First-principles data

bare tungsten(110), tricarbonyl(cycloheptatriene)molybdenum adsorbed on a full inhibitor layer of 3-hexyne (bound by hexyne → C6H9* + ½ H2; 3.4 per nm²), less one molecule per cell,, in-plane cell area 1.48 nm²; transition-state theory on optB88-vdW//r2SCAN+rVV10 (remark: not checked against measurements; it binds more strongly between the inhibitors; with estimated vibrations); Arrhenius desorption activation energy of the intact molecule at 250 °C 1.08 eV; log10(k_des/s⁻¹) for molecular desorption at 150 °C 9.2; log10(k_des/s⁻¹) for molecular desorption at 250 °C 11.7
methylated amorphous SiO2 (a model of SiOCH), with 2.8 Si-CH3 and 1.4 OH per nm², HfCl4 adsorbed on a full inhibitor layer of bis(dimethylamino)dimethylsilane (bound by SiMe2(NMe2)2 + H* → SiC4H12N* + C2H7N; 0.7 per nm²), 1.45 nm² cell; transition-state theory on ωB97M-V//r2SCAN+rVV10 (remark: not checked against measurements; one patch of a glass that a learned potential made; the slab may have a lower form; with estimated vibrations); Arrhenius desorption activation energy of the intact molecule at 250 °C 0.42 eV; log10(k_des/s⁻¹) for molecular desorption at 150 °C 11.4; log10(k_des/s⁻¹) for molecular desorption at 250 °C 12.4; log10(k_des/s⁻¹) for molecular desorption at 350 °C 13.0